DFT results

[r²SCAN+U] KU2O6 (P4/nmm) (remark: the magnetic order is undecided): magnetic moment = 0.1 μB per atom
[optB86b-vdW] tin triphosphide (SnP3) (R-3m): magnetic moment = 0.0 μB per atom
[rev-vdW-DF2] YAuTe2 (C2/m): magnetic moment = 0.0 μB per atom
[r2SCAN meta-GGA] Hf5CoIn2 (I4/mcm): magnetic moment = 0.1 μB per atom
[r2SCAN meta-GGA] Ba3CuMn2O9 (P63/mmc): magnetic moment = 0.0 μB per atom
[DFT (PBE)] Mn3CoSi (P213): magnetic moment = 0.0 μB per atom
[r2SCAN meta-GGA] Li4CuF7 (F-43m): magnetic moment = 0.0 μB per atom
[r2SCAN meta-GGA] NaFe2Pd6 (C2/m): magnetic moment = 0.9 μB per atom
[r2SCAN meta-GGA] Mg5N2S2 (Ima2): magnetic moment = 0.0 μB per atom
[r²SCAN+U] NaMnAsO4 (Pc): magnetic moment = 0.0 μB per atom
[r2SCAN meta-GGA] TiMoC2 (R-3m): magnetic moment = 0.0 μB per atom
[r2SCAN meta-GGA] K2CdPdF6 (P4/mmm): magnetic moment = 0.0 μB per atom